crystal	space group	method	remark	ω<sub>max</sub>(Γ) [1/cm]
W<sub>4</sub>Ti	R-3m	PET-OMAD-S (machine-learned potential)	without LO-TO splitting	277